Task: estimate the vdW-DF2 result for ordered CaCd1.5Zn0.5O3 (C2).
Answer: conduction-band effective mass 0.31 m₀

Q: What does BLYP give for Li2SrSnTeSe3 (Cm) (remark: doubtful: it relaxed to a cell whose proportions differ from the given one's by over 8%)?
A: The calculated energy band gap is 1.2 eV.

Task: estimate the PBEsol result for HfTlCsF6 (P312).
Answer: B_0 16 GPa

Task: estimate the HISS result for Cu4ScMg (F-43m).
Answer: B_0 97 GPa

Q: What does PET-OMat-S (machine-learned potential) give for NiAl4Si (P4/mmm)?
A: The elastic stiffness constant C44 is 43.88 GPa, the polycrystalline Poisson's ratio ν (Hill average) is 0.313, the longitudinal acoustic velocity (polycrystalline average) is 6.651 km/s, the transverse elastic wave velocity in the polycrystal is 3.471 km/s and the Θ_D (elastic) is 453.9 K.

Task: estimate the vdW-DF2 result for Sn3S5Se (R3).
Answer: calculated minimum direct energy gap 0.739 eV

Q: What does MACE-MPA-0 (machine-learned potential) give for AgCu2Ru3 (P3m1)?
A: The Voigt–Reuss–Hill shear modulus is 76.53 GPa, the VRH-averaged elastic modulus E is 200.8 GPa, the elastic stiffness constant C11 is 337.4 GPa, the elastic stiffness constant C12 is 136.0 GPa, the elastic stiffness constant C13 is 99.47 GPa and the elastic stiffness constant C33 is 274.0 GPa.

Task: estimate the r2SCAN+D3(BJ) result for ordered Ga0.5Al0.5P (R3m) ((0001) plane strained biaxially by +0.75%).
Answer: V/N 21 Å^3/atom

Q: What does optB88-vdW give for ordered Cd0.5Hg0.5S (P-4m2) (at p = 8 GPa) (remark: without LO-TO splitting)?
A: The top zone-centre optical mode is 321 cm^-1.

Q: What does PET-OMat-S (machine-learned potential) give for InCdAgSe3 (Cm)?
A: The V/N is 29 Å^3/atom.

Q: What does RS-DDH give for C2N2 (Pbca) (at 1 GPa)?
A: The calculated energy band gap is 8.1 eV.

Q: What does PBEsol give for Zn2PtSr (R-3m)?
A: The N(E) within ~0.2 eV of E_F is 0.473 states/eV per atom, the Fermi velocity averaged over the Fermi surface is 5.991 10⁵ m/s, the Voigt–Reuss–Hill shear modulus is 22.45 GPa, the VRH-averaged elastic modulus E is 60.43 GPa, the elastic stiffness constant C11 is 152.2 GPa and the elastic stiffness constant C12 is 77.54 GPa.

Task: estimate the r2SCAN result for BiSeO (I4/mmm) (+1% strain applied along the [001] axis).
Answer: energy difference ΔE with respect to the unstrained lattice 0.584 meV atom⁻¹ and uniaxial stress (tension positive) 1.027 GPa

Task: estimate the HSE06 result for Cd5Ag (P4/mmm) (remark: doubtful: it includes the strain energy of another functional's geometry).
Answer: formation energy from the elements 0.0 eV per atom

Task: estimate the HSE06 result for CoY (P21/m).
Answer: N(E) within ~0.4 eV of E_F 0.551 states/eV per atom

Q: What does rVV10 give for PdPtYLa (F-43m)?
A: The V/N is 24 Å^3/atom.